Calculated properties

Compound  Space group  System  Method  Remark  γ_surf [J m⁻²]
Al2PAs  Pca21  (100) surface, 10.2 Å film  sX-LDA  doubtful: it includes the strain energy of another functional's geometry  0.78
AsNpS(100) slab  P4/nmm  5.7 Å film  optB86b-vdW+SOC  doubtful: it includes the strain energy of another functional's geometry  1.36
IrRhW2(100) slab  I4/mmm  9.7 Å film  PET-OMat-S (machine-learned potential)  -  3.14
RuO2  P42/mnm  (100) surface, 6.7 Å film  r2SCAN  -  1.78
B2CIr2La(100) slab  I4/mmm  3.8 Å film  HSE06  doubtful: it includes the strain energy of another functional's geometry  2.18
PtIn4  P4/nbm  (101) surface, 4.3 Å film  PET-OMat-S (machine-learned potential)  -  0.51
NaCl-type gallium telluride(001) slab  -  17.4 Å film  r2SCAN  -  0.21
B2Ba2CaS6(100) slab  C2/m  5.0 Å film  HSE06  -  0.47